DFT results

HSE06 on r2SCAN geometries run on low-density a-InGaZnO4 model with ρ = 5.53 g·cm⁻³, O atom (bonded to 2 Ga and 1 Zn; 2.84 Å from the defect) at interstitial H (charge -1; as H on metal; nearest metals Ga at 1.7 Å, Ga at 2.0 Å, Zn at 2.9 Å, Ga at 2.9 Å and Ga at 3.4 Å) (remark: such values missed their lab check; a learned potential made the glass; usually not the lowest form at this charge; includes a lasting rearrangement of the glass) finished: ¹⁷O NMR quadrupolar coupling parameter C_Q = 6.01 MHz